First-principles data

LDA predicts that Mg3CdAt8 [I-42m] has a heat of formation of -0.84 eV atom⁻¹.
PBEsol predicts that Au2C [#194] has a heat of formation of 1.38 eV atom⁻¹.
r2SCAN predicts that Sc3RuPt2 [#123] has a heat of formation of -1.15 eV atom⁻¹.
HSE06 predicts that Sr2IrBiO6 [#2] (remark: not the ground state; doubtful) has a heat of formation of -1.69 eV atom⁻¹.
LDA predicts that K3NbO4 [#44] has a heat of formation of -2.50 eV atom⁻¹.
WC predicts that Cd2GeSiAs3P [#1] (remark: doubtful: it includes the strain energy of another functional's geometry) has a heat of formation of -0.08 eV atom⁻¹.
LDA gives Ca4GeAs [#123] a heat of formation of -0.85 eV atom⁻¹.
PET-OMAD-S (machine-learned potential) predicts that Be4Zn2S3Se3 [#156] has a heat of formation of -0.83 eV atom⁻¹.
PBEsol predicts that Ga5P2As2Sb [#160] has a heat of formation of -0.27 eV atom⁻¹.
r2SCAN predicts that La7YSe12 [#5] has a heat of formation of -2.26 eV atom⁻¹.
r2SCAN gives BeZn3S2Se2 [#38] a heat of formation of -0.93 eV atom⁻¹.
r2SCAN+rVV10 predicts that CaNiGa2 [#63] has a heat of formation of -0.53 eV atom⁻¹.
HSE06 gives CdZnTe2 [#115] a heat of formation of -0.60 eV atom⁻¹.
HSE06 predicts that Pb2SnGeAs4 [#82] has a heat of formation of 0.07 eV atom⁻¹.
HSE06 gives ScRhPtSn [I-4m2] a heat of formation of -1.10 eV atom⁻¹.
optB86b-vdW predicts that In2NP [#25] has a heat of formation of 0.00 eV atom⁻¹.
PBEsol predicts that Mg3ScGaO6 [#160] has a heat of formation of -2.72 eV atom⁻¹.
PBEsol predicts that Ti3Ga [#223] has a heat of formation of -0.35 eV atom⁻¹.
r2SCAN+D3(BJ) gives HgTeSeS [#12] a heat of formation of -0.13 eV atom⁻¹.
r2SCAN predicts that CaYAgSe3 [#63] has a heat of formation of -1.68 eV atom⁻¹.
SCAN+rVV10 gives AgCuSi [#216] a heat of formation of 0.22 eV atom⁻¹.
HSE06 gives TaVSn [#74] (remark: doubtful: it includes the strain energy of another functional's geometry) a heat of formation of 0.05 eV atom⁻¹.
MS2 predicts that AuGe2SiP4 [#42] (remark: doubtful: it includes the strain energy of another functional's geometry) has a heat of formation of 0.04 eV atom⁻¹.
r2SCAN predicts that K3F2Cl [P-3m1] has a heat of formation of -2.67 eV atom⁻¹.